Simulation summary

Calculations on YScTe2Se2 (space group P21/c) (temperature: 600, bands: hse06, carriers: electrons, doping: 19) with perturbation theory (r2SCAN) yield an electronic permittivity, as AMSET was given it of 17.7. With perturbation theory (r2SCAN), we obtain for InGe$_2$SbTe$_6$ (space group R3) (temperature: 600, bands: hse06, carriers: holes, doping: 19) an electronic permittivity, as AMSET was given it of 14.7. With perturbation theory (r2SCAN), we obtain for K$_2$InGaSn$_4$ (space group Cc) (temperature: 900, bands: hse06, carriers: electrons, doping: 19) an electronic permittivity, as AMSET was given it of 19.7. Calculations on Sb2Se2S (space group Pnma) (temperature: 900, bands: hse06, carriers: electrons, doping: 19) with perturbation theory (r2SCAN) yield an electronic permittivity, as AMSET was given it of 12.6. Calculations on 2H-LiTaSe$_2$ (temperature: 300, bands: hse06, carriers: holes, doping: 19) with perturbation theory (r2SCAN) yield an electronic permittivity, as AMSET was given it of 11.7. Calculations on CdAsP (space group I2$_1$2$_1$2$_1$) (temperature: 600, bands: hse06, carriers: holes, doping: 19) with perturbation theory (r2SCAN) yield an electronic permittivity, as AMSET was given it of 11.0. Calculations on Mg$_3$BiN (space group P6$_3$/mmc) (temperature: 600, bands: hse06, carriers: holes, doping: 19) with perturbation theory (r2SCAN) yield an electronic permittivity, as AMSET was given it of 12.4. With perturbation theory (r2SCAN), we obtain for ZrIBr (space group Pnnm) (temperature: 900, bands: hse06, carriers: holes, doping: 19) an electronic permittivity, as AMSET was given it of 10.0.